{"compound": "unsupported 6-cation-layer ZrO2 (100) slab cleaved from the cubic Fm-3m phase", "system": "with 1 H2O taken up on each face per 26 Å² cell", "method": "one-shot HSE06 on r2SCAN+rVV10 orbitals and geometries", "remark": "not checked against measurements", "energy of the crystal that it was cut from relative to the bulk monoclinic (P21/c) phase [meV per cation]": 174.4}
{"compound": "free-standing (101) slab of tetragonal (P42/nmc) HfO2 with 8 cation layers", "system": "indexed on a 3.6 × 3.6 × 5.2 Å cell, with 4 H2O taken up on each face per 45 Å² cell", "method": "one-shot HSE06 on r2SCAN+rVV10 orbitals and geometries", "remark": "not checked against measurements", "energy of the crystal that it was cut from relative to the bulk monoclinic (P21/c) phase [meV per cation]": 155.5}